- a 2-atom Ta cluster on bare Si(100), with buckled dimers (p(2×2)), lowest form found, unreacted with the surface: HSE06+D3(BJ)//r2SCAN+rVV10 (remark: the same calculation in r2SCAN+rVV10 missed its lab check; may include a change of the surface itself; rests on an intact structure that is metastable against reacting with the surface) binding energy per atom relative to free atoms (positive = bound) 6.48 eV